Computed values

Formula; Case; Method; Remark; Result
parallel bilayer of boron phosphide in Ab Bc stacking; sites labeled bottom to top, uppercase for anions and lowercase for cations; DFT (LDA); not checked against measurements; "valence band edge Ev relative to the vacuum above the top surface -5.227 eV; conduction band edge with respect to the vacuum level above the slab -4.563 eV"
parallel bilayer ZnBr₂ (CdI₂ prototype) in the eclipsed AA stacking AbC AbC; sites labeled bottom to top, uppercase for anions and lowercase for cations; rev-vdW-DF2 with spin-orbit coupling; not checked against measurements; "Γ-point valence band edge referenced to the upper vacuum level -6.968 eV; projected weight of the highest-energy valence band state on layer 1 from the bottom 50 %; projected weight of the highest-energy valence band state on layer 2 from the bottom 50 %; CBM at Γ vs. vacuum (top surface) -3.879 eV; share of the CBM partial charge density in layer 1 from the bottom 50 %; share of the CBM partial charge density in layer 2 from the bottom 50 %"
AbC AcB-stacked ZrSSe on SnSe₂, with ZrSSe ordered Se-Zr-S from the bottom; stacking listed bottom to top, anions in uppercase, layers strained to a common in-plane lattice constant; r²SCAN+rVV10; not checked against measurements; "vacuum-aligned VBM (top-side vacuum, at fractional distance 0.24 from Γ to M) -6.116 eV; projected weight of the highest-energy valence band state on layer 1 from the bottom 99 %; projected weight of the highest-energy valence band state on layer 2 from the bottom 1 %; conduction band minimum at M relative to the top vacuum level -5.156 eV; share of the CBM partial charge density in layer 1 from the bottom 37 %; share of the CBM partial charge density in layer 2 from the bottom 63 %"
bilayer heterojunction with a WSe₂ top layer and a polar CuBiP₂Se₆ bottom layer; 2×2 on 1×1 supercell, polar layer strained to match, polarization pointing away from WSe₂, which sits on the Cu-free side; optB86b-vdW; not checked against measurements; "valence band edge Ev relative to the vacuum above the top surface -5.274 eV; conduction band edge with respect to the vacuum level above the slab -4.730 eV"
bilayer of MoSiGeN4 (N-Ge-N-Mo-N-Si-N from the bottom) on WSi2N4 in AbBcBbA BcCaCcB stacking; stacking listed bottom to top, anions in uppercase, layers strained to a common in-plane lattice constant; r²SCAN+rVV10; not checked against measurements; "Γ-point valence band edge referenced to the upper vacuum level -4.428 eV; projected weight of the highest-energy valence band state on layer 1 from the bottom 99 %; projected weight of the highest-energy valence band state on layer 2 from the bottom 1 %; K-point conduction-band minimum (CBM) measured from the upper-surface vacuum level -3.688 eV; share of the CBM partial charge density in layer 1 from the bottom 0.00 %; share of the CBM partial charge density in layer 2 from the bottom 100 %"
a bilayer of HfSSe (Se-Hf-S from the bottom) on HfSSe (S-Hf-Se from the bottom) in AbC AcB stacking; sites lettered from the bottom, anions in capitals; DFT (LDA); not checked against measurements; "valence band edge Ev relative to the vacuum above the top surface -5.668 eV; conduction band edge with respect to the vacuum level above the slab -5.282 eV"
parallel bilayer of H-WTe2 on PtS2 in AbC AbA stacking; stacking listed bottom to top, anions in uppercase, layers strained to a common in-plane lattice constant; r²SCAN+rVV10; not checked against measurements; "E_VBM(K) − E_vac (top side) -4.871 eV; projected weight of the highest-energy valence band state on layer 1 from the bottom 2 %; projected weight of the highest-energy valence band state on layer 2 from the bottom 98 %; conduction band minimum (CBM) relative to the top-side vacuum level, at 0.46 of the way from Γ to M -4.307 eV; share of the CBM partial charge density in layer 1 from the bottom 92 %; share of the CBM partial charge density in layer 2 from the bottom 8 %"
AbC BaC-stacked HfSSe on HfSe₂, with HfSSe ordered S-Hf-Se from the bottom; stacking listed bottom to top, anions in uppercase, layers strained to a common in-plane lattice constant; optB86b-vdW; not checked against measurements; "valence band edge Ev relative to the vacuum above the top surface -5.587 eV; conduction band edge with respect to the vacuum level above the slab -5.212 eV"